Task: estimate the r²SCAN-L result for Li3PO4 in #121.
Answer: effective mass of electrons 0.62 m0